Calculated properties

InGaZnO4 (amorphous, quench rate = 270 K/ps), O atom (bonded to 1 In and 2 Ga; 2.46 Å from the defect) at interstitial H (charge -1; as H on metal; nearest metals Ga at 1.7 Å, In at 2.3 Å, Ga at 2.5 Å, Ga at 2.6 Å and Zn at 3.1 Å) by r²SCAN (remark: such values missed their lab check; a learned potential made the glass; usually not the lowest form at this charge) => nuclear quadrupole coupling constant C_Q of ¹⁷O 6.13 MHz, quadrupole asymmetry parameter η 0.46